Calculated properties

At the GGA-PBEsol level, a (0 0 1)-oriented surface of MoAlB MAB phase (Cmcm, #63) (t_film = 7.7 Å) shows a density of states within about 0.2 eV of the Fermi energy of 0.502 states/eV per atom. At the GGA-PBE level, CoNi2Si6 (P-3m1, #164) shows a density of states within about 0.2 eV of the Fermi energy of 0.174 states/eV per atom. According to PW91, a (1 1 0)-oriented surface of Ga2Cu (Fm-3m, #225) (t_film = 10.2 Å) has a density of states within about 0.2 eV of the Fermi energy of 0.343 states/eV per atom. According to GGA-PBE, the (10-10) surface of Hf2TiC3 (P-3m1) (11.2 Å film) has a density of states within about 0.2 eV of the Fermi energy of 0.462 states/eV per atom. At the PW91 level, a film with its surfaces parallel to the (0001) planes of Al3Ni2 (~10 Å thick) shows a density of states within about 0.2 eV of the Fermi energy of 0.244 states/eV per atom. At the r²SCAN level, a (0 0 1)-oriented surface of fcc Al (t_film = 8.1 Å) shows a density of states within about 0.2 eV of the Fermi energy of 0.429 states/eV per atom. According to r²SCAN, a (0 1 0)-oriented surface of PdNiSi2 (P2_1/m, #11) (t_film = 10.2 Å) has a density of states within about 0.2 eV of the Fermi energy of 0.352 states/eV per atom. According to GGA-PBE, CoNiCu (P3m1) has a density of states within about 0.2 eV of the Fermi energy of 1.120 states/eV per atom, a mean carrier speed at the Fermi energy of 2.908 10⁵ m/s, a spin polarisation in the vicinity of the Fermi level of -69.24 % and a largest local spin magnetic moment μ_spin of 1.668 μB. According to GGA-PBEsol, a (11-20)-oriented surface of γ-MoC (P-6m2, #187) (t_film = 7.3 Å) has a density of states within about 0.2 eV of the Fermi energy of 0.462 states/eV per atom. According to r²SCAN, CoAgAl2 (P4/mmm, #123) has a density of states within about 0.2 eV of the Fermi energy of 0.222 states/eV per atom, a mean carrier speed at the Fermi energy of 8.460 10⁵ m/s, a spin polarisation in the vicinity of the Fermi level of 17.16 % and a largest local spin magnetic moment μ_spin of 0.754 μB. According to GGA-PBEsol, the (010) surface of CrSb2 (Pnnm) (16.9 Å film) has a density of states within about 0.2 eV of the Fermi energy of 0.746 states/eV per atom, a spin polarisation in the vicinity of the Fermi level of -4.62 % and a largest local spin magnetic moment μ_spin of 3.296 μB. According to r2SCAN+D3(BJ), a sheet of NbZrS2Te2 (P2/m) (1 layer) (remark: doubtful: the k-mesh, or the interpolation on it, may be too coarse) has a density of states within about 0.2 eV of the Fermi energy of 0.595 states/eV per atom. According to GGA-PBE, a (1 0 0)-oriented surface of FeCl2 (P4_2/mnm, #136) (t_film = 11.9 Å) (remark: not the ground state; doubtful) has a density of states within about 0.2 eV of the Fermi energy of 0.894 states/eV per atom. According to GGA-PBEsol, a (1 1 1)-oriented surface of fcc Cu (t_film = 16.4 Å) has a density of states within about 0.2 eV of the Fermi energy of 0.309 states/eV per atom. At the GGA-PBEsol level, the (001) surface of BaNi2As2 (C2/m) (7.9 Å film) shows a density of states within about 0.2 eV of the Fermi energy of 0.549 states/eV per atom. At the r²SCAN level, Hf2ZrC3 (Immm, #71) shows a density of states within about 0.2 eV of the Fermi energy of 0.122 states/eV per atom. According to GGA-PBE, a (1 1 0)-oriented surface of TiWSi4 (F222, #22) (t_film = 4.0 Å) has a density of states within about 0.2 eV of the Fermi energy of 0.580 states/eV per atom. According to LDA (VWN), an isolated sheet of Ge2Si (I4/mmm, #139) (layer count 4) (remark: doubtful: the k-mesh, or the interpolation on it, may be too coarse) has a density of states within about 0.2 eV of the Fermi energy of 0.420 states/eV per atom. At the GGA-PBEsol level, a (1 1 0)-oriented surface of HfZrCN (P4/mmm, #123) (t_film = 6.9 Å) (remark: doubtful: the k-mesh, or the interpolation on it, may be too coarse) shows a density of states within about 0.2 eV of the Fermi energy of 0.279 states/eV per atom. According to RPBE+D3, the (110) surface of CuAl (P4/mmm) (10.3 Å film) has a density of states within about 0.2 eV of the Fermi energy of 0.374 states/eV per atom. According to GGA-PBEsol, a (1 1 0)-oriented surface of ZrTiSi4 (F222, #22) (t_film = 6.4 Å) has a density of states within about 0.2 eV of the Fermi energy of 0.521 states/eV per atom. At the GGA-PBE level, a (11-20)-oriented surface of Fe5Ni (R-3m, #166) (t_film = 3.9 Å) shows a density of states within about 0.2 eV of the Fermi energy of 1.128 states/eV per atom, a spin polarisation in the vicinity of the Fermi level of -65.71 % and a largest local spin magnetic moment μ_spin of 2.873 μB. According to r²SCAN, a (0 0 1)-oriented surface of C54 TiSi2 (Fddd, #70) (t_film = 8.5 Å) has a density of states within about 0.2 eV of the Fermi energy of 0.682 states/eV per atom. According to GGA-PBE, a (1 0 1)-oriented surface of AgAu (P4/mmm, #123) (t_film = 11.7 Å) has a density of states within about 0.2 eV of the Fermi energy of 0.283 states/eV per atom.